α-cristobalite SiO2(101) slab bearing 4.9 single silanols (≡Si-OH) per square nanometer of surface, band of the bend of CH bonded to two C and Hf (the 6th highest in wavenumber of 6 such; 6 modes per cell) at the reacting site after the step O-H* + HfCp2Cl2 → O-Hf(C5H5)2Cl* + HCl, 1.6 nm² cell by r2SCAN+rVV10 (remark: not checked against measurements; the product may have lower forms) => infrared intensity (per cell, field normal to the surface) 33 km/mol
clean Si(001)-(2×1) surface, band of the antisymmetric deformation of CH3 bonded to Si (2 modes per cell) at the reacting site after the step SiH3CH3(g) → SiH2CH3* + H* (at the two atoms of one dimer (bare Si and bare Si)), 2.4 nm² cell by PBEsol (remark: not checked against measurements; the product may have lower forms) => infrared intensity (per cell, field normal to the surface) 3.5 km/mol
hydroxylated m-HfO2(-111) surface (OH coverage: 2.3 nm⁻² terminal, 2.3 nm⁻² bridging), band of the bend of OH bonded to two Hf (the highest in wavenumber of 3 such; one mode per cell) at the reacting site after the step O-H* + Si2Cl6 → O-Si(SiCl3)Cl2* + HCl (SiCl3 = trichlorosilyl), 1.3 nm² cell by rev-vdW-DF2 (remark: not checked against measurements; the product may have lower forms) => infrared intensity (per cell, field normal to the surface) 2.5 km/mol
pristine Al(111) slab, band of the umbrella of CH3 bonded to N (2 modes per cell) at the reacting site after the step SiMe3(NMe2) → SiMe3* + NMe2*, 1.1 nm² cell by r2SCAN+rVV10 (remark: not checked against measurements; the product may have lower forms) => infrared intensity (per cell, field normal to the surface) 1.2 km/mol
β-Si3N4(0001) with 6.0 NH2/nm² and 6.0 NH/nm², band of the symmetric Si-N stretch of NH bonded to two Si (mixed with the symmetric Si-C stretch of CH3 bonded to Si; rock of CH3 bonded to Si; one mode per cell) at the reacting site after the step N-H* + SiMe2(NMe2)2 → N-SiMe2(NMe2)* + HNMe2, 1.5 nm² cell by rev-vdW-DF2 (remark: not checked against measurements; the product may have lower forms; less sure, as it couples to atoms that were held) => infrared intensity (per cell, field normal to the surface) 2.2 km/mol
pristine W(110) slab, band of the bend of CH bonded to two C and two W (mixed with the bend of CH bonded to two C and W; C-C stretch of CH bonded to two C and W; the 3rd highest in wavenumber of 5 such; 2 modes per cell) at the reacting site after the step RuCp2 → Ru(C5H5)* + C5H5*, 1.1 nm² cell by rev-vdW-DF2 (remark: not checked against measurements; the product may have lower forms) => infrared intensity (per cell, field normal to the surface) 0.7 km/mol
pristine Mo(110) slab, band of the symmetric Mo-C stretch of CH3 bonded to three Mo (one mode per cell) at the reacting site after the step AlMe3 → AlMe2* + Me*, 1.1 nm² cell by PBEsol (remark: not checked against measurements; the product may have lower forms) => infrared intensity (per cell, field normal to the surface) 0.1 km/mol
O/Ir(111) at θ = 1/4 ML, fcc hollow sites, (2×2), band of the bend of CH bonded to two C and Ru (mixed with the twist of CH2 bonded to two C; C-C stretch of CH bonded to two C and Ru; the 3rd highest in wavenumber of 6 such; 5 modes per cell) at the reacting site after the step Ru(EtCp)2 → C14H17Ru* + H* (Ru(EtCp)2 dissociates at a C-H bond of an ethyl's CH3), 1.0 nm² cell by r2SCAN+rVV10 (remark: not checked against measurements; the product may have lower forms) => infrared intensity (per cell, field normal to the surface) 0.7 km/mol
Si0.5Ge0.5(100)-(2×1), with one H on each dimer atom, band of the bend of GeH bonded to three Si (2 modes per cell) at the reacting site after the step Si-H* + Hf(NEtMe)4 → Si-Hf(NEtMe)3* + HNEtMe, 1.2 nm² cell by PBEsol (remark: not checked against measurements; one random arrangement of the alloy; the product may have lower forms) => infrared intensity (per cell, field normal to the surface) 0.1 km/mol
surface-hydroxylated α-Al2O3(0001) with bridge-bonded OH at an areal density of 15.3 nm⁻², band of the O-H stretch of hydrogen-bonded OH bonded to two Al and Hf (2 modes per cell) at the reacting site after the step O-H* + HfBr4 → O-HfBr3* + HBr, 1.4 nm² cell by PBEsol (remark: not checked against measurements; the product may have lower forms; rough, from few k-points) => infrared intensity (per cell, summed over both in-plane directions) 2100 km/mol
Ru(0001)-(2×2)-O (hcp hollow, 1/4 ML), band of the C-H stretch of CH2 bonded to C and Ru (the higher in wavenumber of 2 such; one mode per cell) at the reacting site after the step Pt(MeCp)Me3 → C9H15Pt* + H* (Pt(MeCp)Me3 dissociates at a C-H bond of the ring's methyl), 1.0 nm² cell by rev-vdW-DF2 (remark: not checked against measurements; the product may have lower forms) => infrared intensity (per cell, field normal to the surface) 0.2 km/mol
amorphous InGaZnO4 with a surface OH density of 6.9 nm⁻², band of the bend of OH bonded to Ga and In (the 2nd highest in wavenumber of 3 such; one mode per cell) at the reacting site after the step O-H* + O-SiH2(NEt2)* → (O)2SiH2* + HNEt2 (earlier: SiH2(NEt2)2 binds at O-H and loses NEt2 as HNEt2), 1.2 nm² cell by PBEsol (remark: not checked against measurements; one small patch, and a learned potential made the glass; the product may have lower forms; rough, from few k-points) => infrared intensity (per cell, summed over both in-plane directions) 260 km/mol
pristine Co(0001) slab, band of the bend of CH bonded to two C and Co (the 3rd highest in wavenumber of 3 such; 2 modes per cell) at the reacting site after the step aniline → NHPh* + H* (aniline dissociates at a bond to H), 0.8 nm² cell by PBEsol (remark: not checked against measurements; the product may have lower forms) => infrared intensity (per cell, field normal to the surface) 19 km/mol
Ge(100)-(2×1) with coadsorbed SH and H (one pair per dimer, all SH along one edge of the dimer row), band of the bend of SH bonded to Ge (the higher in wavenumber of 2 such; one mode per cell) at the reacting site before the step S-H* + SiMe3(NMe2) → S-SiMe3* + HNMe2, 1.3 nm² cell by PBEsol (remark: not checked against measurements; rough, from few k-points) => infrared intensity (per cell, summed over both in-plane directions) 140 km/mol